DFT results

Task: estimate the r2SCAN meta-GGA result for orthorhombic CuMnS2 in Pmma, orthorhombic.
Answer: ⟨ε_2^inter⟩ (800–2500 nm) 14